* NaGe2H3O5 (P1, #1): r²SCAN static ε_r 8.1
* Sr3Al2MoO9 (P-3m1, #164): GGA-PBEsol static ε_r 26.3